Simulation summary

At the r²SCAN level, half-Heusler ZrCoSb shows an average Bader volume of Zr of 14.6 Å3, an average Bader volume of Co of 15.7 Å3 and an average Bader volume of Sb of 25.5 Å3.
At the HSE level, monoclinic C3H12GaP (P21/m) shows a theoretical energy band gap of 6.12 eV.
At the r²SCAN level, monoclinic AgCrZrS4 (P2/m) shows an electron DOS mass mde of 1.4 m_e, a conduction band effective density of states Nc at 300 K of 4e+19 cm⁻³, a splitting between the lowest CB and the next like-spin CB of 0.07 eV, an effective hole mass of 0.51 m_e, an effective hole mass for density of states calculations of 0.87 m_e and an effective valence band density of states (300 K) of 2e+19 cm⁻³.
According to r²SCAN, LaCuGa5 (P4/mmm) has an unscreened intraband plasma energy of 5.85 eV, a minimum Drude plasma frequency over polarization directions of 5.16 eV, a lowest volume plasmon energy Ep of 13.70 eV, a quasi-static Q_LSPR (−ε1/ε2) at 633 nm of 0.59, a solar absorptance αs (opaque) of 27 % and a T_vis of a 10 nm film of 16 %.
According to r²SCAN, cubic AgNi2S4 (Fd-3m) has a Re(ε) at 633 nm of -0.09 and an imaginary part of the dielectric function at 633 nm of 14.
At the r²SCAN level, orthorhombic Mg8RuAg2 (Immm) shows a wavelength of the dip in R(λ) of 690 nm and a reflectance at the dip minimum of 62 %.
According to r²SCAN, orthorhombic Pa3Ni4Si4 (Immm) has a mean imaginary dielectric constant ε₂ due to interband transitions at wavelengths of 800 to 2500 nm of 34.
According to r²SCAN+rVV10, tetragonal HgBiSb (I4mm) has a wavelength of the dip in R(λ) of 400 nm and a reflectance at the dip minimum of 49 %.
At the r²SCAN+U level, monoclinic BaV3O8 (P21/m) shows a b-axis hole effective mass of 3.4 m_e.
At the r²SCAN shifted to the HSE06 gap level, NaScW2O8 (P2/c) shows a static index of refraction (electronic only) of 2.08, a high-frequency dielectric constant of 4.34, a refractive index n (λ = 589 nm) of 2.14, a static electronic birefringence of 0.075, an optical anisotropy Δn (589 nm) of 0.083 and a Vd of 28.
According to r²SCAN, orthorhombic Ta4W3Al (Pmmm) has a ρλ product along the least favorable axis of 23.4 ×10⁻¹⁶ Ω m².
At the r²SCAN+rVV10 level, rhombohedral LaScTe2 (R-3m) shows an electric field gradient Vzz at La of -0.85 ×10²¹ V/m², a (Vxx − Vyy)/Vzz at the La site of 0.00, a La NQCC (absolute value) of 4.24 MHz, a highest ν_NQR(La) of 0.909 MHz, an electric field gradient Vzz at Sc of -0.22 ×10²¹ V/m² and a (Vxx − Vyy)/Vzz at the Sc site of 0.00.